Crystal, Space group, Method, Result
ordered CaNi2Sb1.5As0.5, "P-4m2, no. 115", DFT (r2SCAN), colour parameter L* 70; CIE a* 6; colour coordinate b* 8; C*_ab 10
Ba3AuI2, "C2/m, no. 12", r2SCAN+rVV10, nearest-neighbour Ba–Au distance 3.24 angstrom; nearest-neighbour Ba–I distance 3.50 angstrom
Ta5GaSi2, "I4/mcm, no. 140", DFT (r2SCAN), electric field gradient (EFG) V_zz at gallium nuclei 2.96 ×10²¹ V/m²; quadrupole asymmetry parameter for gallium 0.00; absolute value of the nuclear quadrupole coupling constant of gallium 12.2 MHz; maximum gallium nuclear quadrupole resonance (NQR) frequency 6.11 MHz; electric field gradient (EFG) V_zz at silicon nuclei 2.36 ×10²¹ V/m²; quadrupole asymmetry parameter for silicon 0.38
NiAl2Cr3S8, "R3m, no. 160", DFT (r2SCAN), "pressure coefficient of the band gap dE_g/dP -2.0 meV/GPa; calculated band gap volume deformation potential 0.19 eV; calculated direct-gap volume deformation potential a_V 0.89 eV; relative change in magnetic moment per unit volumetric strain, (dM/M)/(dV/V) 0.56; bulk modulus under hydrostatic loading 94.5 GPa"
Ag4AuZn8, "Pmm2, no. 25", DFT (r2SCAN), "resistivity × MFP, worst axis 18.2 ×10⁻¹⁶ Ω m²"
Y2CF, P2/m, DFT (r2SCAN), per-atom electron population of the occupied Y(4d) states 1.7; centroid of the occupied Y 4d PDOS (E_F = 0) -2.95 eV; per-atom electron population of the occupied C(2p) states 3.4; centroid of the occupied C 2p PDOS (E_F = 0) -1.94 eV; per-atom electron population of the occupied F(2p) states 5.5; centroid of the occupied F 2p PDOS (E_F = 0) -8.12 eV
TiNi2Ru, "P4/mmm, no. 123", DFT (r2SCAN), Bader partial charge averaged over Ti sites 1.45 e; Bader partial charge averaged over Ni sites -0.38 e; Bader partial charge averaged over Ru sites -0.68 e
TaFe2Rh, P4/mmm, DFT (r2SCAN), Ta spin moment magnitude (with SOC) 0.51 μB; Fe spin moment magnitude (with SOC) 2.39 μB; net spin magnetic moment including spin–orbit interaction 3.88 μB per formula unit
CsAsCl6, "C2/c, no. 15", r2SCAN+rVV10, formation energy per atom -1.16 eV/atom
Hf2Ni2Cu3, "C2/m, no. 12", DFT (r2SCAN), calculated E_gap 0.00 eV
Ca5MgZn6, Immm, DFT (r2SCAN), 450 nm reflectance 59 %; 550 nm reflectance 57 %; 633 nm reflectance 57 %; 650 nm reflectance 60 %
YAgGa, "Imm2, no. 44", DFT (r2SCAN), elastic modulus c11 164 GPa; elastic modulus c12 41.2 GPa; elastic modulus c13 63.9 GPa; elastic modulus c22 136 GPa; elastic modulus c23 47.5 GPa; elastic modulus c33 154 GPa
Cs4As2O7, "C2, no. 5", DFT (r2SCAN), energy spacing of the two uppermost valence bands 0.01 eV
Zn3SnF8, "Cm, no. 8", r2SCAN shifted to the HSE06 gap, "photon energy at which the direct absorption coefficient reaches 1 μm⁻¹ 5.50 eV; calculated absorption threshold measured from the band-gap energy 0.49 eV; photon energy at which the direct absorption coefficient reaches 10 μm⁻¹ 5.64 eV; linear absorption coefficient (direct transitions, 589 nm) 0.00 per μm; ideal solar cell efficiency η (thickness L = 0.5 μm, direct absorption) 0.0 %"
YAuAl3, "I4mm, no. 107", DFT (r2SCAN), volume-normalized absorption cross section of a small nanosphere in water (400–700 nm) 12 μm²/μm³; volume-normalized absorption cross section of a small nanosphere in water (700–1350 nm) 4.1 μm²/μm³
ordered In0.5Ga0.5, "Pmmn, no. 59", DFT (r2SCAN), minimum Ga–Ga interatomic distance 2.84 angstrom; nearest-neighbour In–Ga distance 3.13 angstrom
Sc2Ir6P, "Fm-3m, no. 225", DFT (r2SCAN), average volume of scandium atoms by Bader partitioning 9.7 Å³; average volume of iridium atoms by Bader partitioning 18.4 Å³; average volume of phosphorus atoms by Bader partitioning 9.2 Å³
Mo3Mn8Ru, "P3m1, no. 156", DFT (r2SCAN), magnetic moment per atom 0.00 μ_B/atom
C8H11ClCoN3O5P, "C2/m, no. 12", r2SCAN+rVV10, "pressure coefficient of the band gap dE_g/dP -30.4 meV/GPa; calculated band gap volume deformation potential 0.64 eV; calculated direct-gap volume deformation potential a_V 0.62 eV; relative change in magnetic moment per unit volumetric strain, (dM/M)/(dV/V) -0.01; bulk modulus under hydrostatic loading 21.0 GPa"
K2PtC2, "P-3m1, no. 164", r2SCAN shifted to the HSE06 gap, n(0) 2.55; electronic part of the relative permittivity (ε_el) 6.52; n(589 nm) 2.75; birefringence in the long-wavelength limit 1.554; birefringence value (Δn) at λ = 589 nm 2.062; photon energy at which the direct absorption coefficient reaches 1 μm⁻¹ 1.66 eV
BaLaCu2O5, P4/mmm, DFT (r2SCAN), "relative change in magnetic moment per unit volumetric strain, (dM/M)/(dV/V) 0.68; bulk modulus under hydrostatic loading 134 GPa"
Fe4CoSiB2, "I4/mcm, no. 140", DFT (r2SCAN), 3d-projected local density of states at the Fermi level per eV per iron atom 0.95; 3d-projected local density of states at the Fermi level per eV per cobalt atom 1.20; 3p-projected local density of states at the Fermi level per eV per silicon atom 0.16; 2p-projected local density of states at the Fermi level per eV per boron atom 0.21
CrZrSe3, "R-3, no. 148", DFT (r2SCAN), per-atom electron population of the occupied Cr(3d) states 4.7; centroid of the occupied Cr 3d PDOS (E_F = 0) -2.65 eV; per-atom electron population of the occupied Zr(4d) states 2.8; per-atom electron population of the occupied Se(4p) states 4.6; centroid of the occupied Se 4p PDOS (E_F = 0) -3.68 eV
C22H14Br2F4N6O2Zn, "C2, no. 5", r2SCAN+rVV10, per-atom electron population of the occupied Zn(3d) states 10; occupied Zn 3d band centre relative to the VBM -5.34 eV; per-atom electron population of the occupied C(2p) states 2.5; occupied C 2p band centre relative to the VBM -5.37 eV; per-atom electron population of the occupied O(2p) states 4.6; occupied O 2p band centre relative to the VBM -3.12 eV
C12H14Cl2N2O2, "C2/c, no. 15", r2SCAN+rVV10, electron effective mass m_e* at 8° from the (001) normal 1.7 m0; electron effective mass m_e* at 8° from a 2.4 m0; effective electron mass in the b direction 9.0 m0
SmFeC2, Amm2, DFT (r2SCAN), volume 13.1 Å³ per atom
Pt4Cu15Au, "P4/mmm, no. 123", DFT (r2SCAN), 5d-projected local density of states at the Fermi level per eV per platinum atom 0.23; 3d-projected local density of states at the Fermi level per eV per copper atom 0.14; 5d-projected local density of states at the Fermi level per eV per gold atom 0.049
TaCuAl, "Amm2, no. 38", DFT (r2SCAN), N(E_F) 0.40 per eV per atom
NaTlCeS3, "P21/m, no. 11", r2SCAN+rVV10, energy spacing of the two uppermost valence bands 0.06 eV
CuFe2(PO4)3, "C2/c, no. 15", r2SCAN+U, nearest-neighbour P–O distance 1.51 angstrom; nearest-neighbour Fe–O distance 1.90 angstrom; nearest-neighbour Cu–O distance 2.04 angstrom
LaCu2Au4, "I4/mmm, no. 139", DFT (r2SCAN), minimum Cu–Cu interatomic distance 2.62 angstrom; minimum Au–Au interatomic distance 2.80 angstrom; nearest-neighbour La–Au distance 2.99 angstrom
Fe3N (triiron nitride), "C2221, no. 20", DFT (r2SCAN), N(E_F) 0.44 per eV per atom